When the aqueous cleavage of the Si-Si bond of SiF-Si across the dimer of a nine-atom cage cut from Si(100) and capped with H (a cluster model of silicon) by F⁻ (3 added explicit waters, c(etchant) = 1 mol/L, associative path instead of the lowest path located) is calculated with r2SCAN-D4/SMD//B3LYP-D4 (remark: this method missed its lab check; rough, as a constrained structure stands in for a saddle), the effective activation Gibbs energy at 25 °C (maximum rise above the lowest preceding minimum, reactants included) is 35.7 kJ mol⁻¹.
When the aqueous cleavage of the Si-O bond of Si(OH)2-O in the ring Si(OH)2O(Si(OH)2O)2 (a cluster model of strained SiO2) by HF2⁻ (3 added explicit waters, c(etchant) = 1 mol/L, associative path instead of the lowest path located) is calculated with r2SCAN-D4/SMD//B3LYP-D4 (remark: this method missed its lab check; a structure keeps a stray imaginary mode), the effective activation Gibbs energy at 25 °C (maximum rise above the lowest preceding minimum, reactants included) is 48.7 kJ mol⁻¹.
When the wet-etch reaction in which aqueous F⁻ breaks the Si-Si bond of silicon modeled as a Si(OH)3-SiH2OH cluster (with 3 extra explicit water molecules and 1 M etchant, via an associative route) is calculated with DLPNO-CCSD(T)/CBS//B3LYP-D4 plus ωB97M-V/SMD solvation (remark: this method missed its lab check; a lower path may exist), the effective activation Gibbs energy at 25 °C (maximum rise above the lowest preceding minimum, reactants included) is 62.9 kJ mol⁻¹ and the log₁₀(k_TST/s⁻¹) per bond (25 °C, [etchant] = 1 M) is 1.8.
When the aqueous cleavage of the Ge-H bond of GeH(GeH3)2-H (a cluster model of germanium) by OH⁻ (1 further explicit water, etchant at 1 mol/L, an alternative to the lowest path found, direct path with no adduct) is calculated with PBE0-D3(BJ)/SMD//B3LYP-D4 (remark: this method missed its lab check; with so few waters the separated reactants lie too high, so the etchant seems too reactive; ωB97M-V's barriers for Ge and SiGe are far above those from measured etch rates), the effective activation Gibbs energy at 25 °C (maximum rise above the lowest preceding minimum, reactants included) is 107.7 kJ mol⁻¹.
We ran PBE0-D3(BJ)/SMD//B3LYP-D4 on the aqueous cleavage of the B-O bond of B(OH)2-OSi(OH)3 (a cluster model of borosilicate glass) by H2F3⁻ (3 further explicit waters, etchant at 1 mol/L, associative path) (remark: this method missed its lab check) and found that its effective activation Gibbs energy at 25 °C (maximum rise above the lowest preceding minimum, reactants included) is 37.0 kJ mol⁻¹ and its log₁₀(k_TST/s⁻¹) per bond (25 °C, [etchant] = 1 M) is 6.3.
We ran r2SCAN-D4/SMD//B3LYP-D4 on Hf–O bond cleavage in Hf(OH)2F-OHf(OH)3 (a cluster model of HfO2) by H2O2 in aqueous solution with the reagent's O–O bond left intact (+3 explicit H₂O, c(etchant) = 1 mol/L, metal first coordinates the entering group, alternative to the most favorable path found) (remark: this method missed its lab check; rough, as a constrained structure stands in for a saddle; the metal has fewer neighbors than in many solids, so may react far more easily than its film; the metal may hold too few waters; ωB97M-V's barriers on metals are below measured ones; forms with a further bridge, which can be much lower, were left out) and found that its effective activation Gibbs energy at 25 °C (maximum rise above the lowest preceding minimum, reactants included) is 49.2 kJ mol⁻¹.
When the aqueous cleavage of the Si-O bond of SiF-O at a corner of the cage Si4O6, whose other corners bear H (a cluster model of SiO2) by HF2⁻ (3 further explicit waters, etchant at 1 mol/L, a second alternative to the lowest path found, associative path) is calculated with PBE0-D3(BJ)/SMD//B3LYP-D4 (remark: this method missed its lab check), the effective activation Gibbs energy at 25 °C (maximum rise above the lowest preceding minimum, reactants included) is 37.7 kJ mol⁻¹.
When HCl-induced Si–Si bond breaking in the water-solvated silicon model cluster SiH3-SiH3 (extra explicit H2O: 3, etchant: 1 mol/L, preassociated, pathway: direct, no adduct) is calculated with ωB97M-V/SMD//B3LYP-D4 (remark: this method missed its lab check), the effective activation Gibbs energy at 25 °C (maximum rise above the lowest preceding minimum, reactants included) is 131.4 kJ mol⁻¹ and the decadic logarithm of the Eyring–Polanyi rate per bond in s⁻¹ at 25 °C with the pre-formed etchant complex at 1 mol dm⁻³ is -10.2.
When Ge-H bond cleavage in Ge(SiH3)2(OH)-H (SiGe cluster model) by aqueous OH⁻ (with 3 extra explicit water molecules and 1 M etchant, via an associative route) is calculated with r2SCAN-D4/SMD//B3LYP-D4 (remark: this method missed its lab check; rough, as its top isn't a saddle; ωB97M-V's barriers for Ge and SiGe are far above those from measured etch rates), the effective activation Gibbs energy at 25 °C (maximum rise above the lowest preceding minimum, reactants included) is 93.9 kJ mol⁻¹ and the log₁₀(k_TST/s⁻¹) per bond (25 °C, [etchant] = 1 M) is -3.7.
When Si–Si bond scission by OH⁻ in water for the silicon model cluster Si(OH)3–SiH3 (with 6 extra explicit water molecules and 1 M etchant, via an associative route) is calculated with PBE0-D3(BJ)/SMD//B3LYP-D4 (remark: this method missed its lab check), the effective activation Gibbs energy at 25 °C (maximum rise above the lowest preceding minimum, reactants included) is 60.4 kJ mol⁻¹ and the log₁₀(k_TST/s⁻¹) per bond (25 °C, [etchant] = 1 M) is 2.2.
When the aqueous cleavage of the Al-O bond of Al(OH)2(H2O)-OSi(OH)3 (a cluster model of a silicate of Al) by acid hydrolysis with H3O⁺ (extra explicit H2O: 3, etchant: 1 mol/L, reaction type: hydrolysis) is calculated with LC-ωPBE-D3(BJ)/SMD//B3LYP-D4 (remark: this method missed its lab check; the metal has fewer neighbors than in many solids, so may react far more easily than its film; the metal may hold too few waters; ωB97M-V's barriers on metals are below measured ones; forms with a further bridge, which can be much lower, were left out), the effective activation Gibbs energy at 25 °C (maximum rise above the lowest preceding minimum, reactants included) is 37.7 kJ mol⁻¹ and the log₁₀(k_TST/s⁻¹) per bond (25 °C, [etchant] = 1 M) is 6.2.
When the aqueous cleavage of the In-O bond of In(OH)2(H2O)-OZn(OH)(H2O)2 (a cluster model of an oxide of In, Ga, Zn or Sn, such as IGZO or ITO) by HF2⁻ (microsolvated by 3 extra waters, 1 mol/L etchant, metal binds the entering ligand first) is calculated with ωB97M-V/SMD//B3LYP-D4 (remark: this method missed its lab check; the metal has fewer neighbors than in many solids, so may react far more easily than its film; the metal may hold too few waters; ωB97M-V's barriers on metals are below measured ones; forms with a further bridge, which can be much lower, were left out), the effective activation Gibbs energy at 25 °C (maximum rise above the lowest preceding minimum, reactants included) is 34.9 kJ mol⁻¹ and the log₁₀(k_TST/s⁻¹) per bond (25 °C, [etchant] = 1 M) is 6.7.